- Hf₃ZrO₈ in I-42m, uniaxial [001] strain of +1%: PBEsol average transverse strain -0.105 %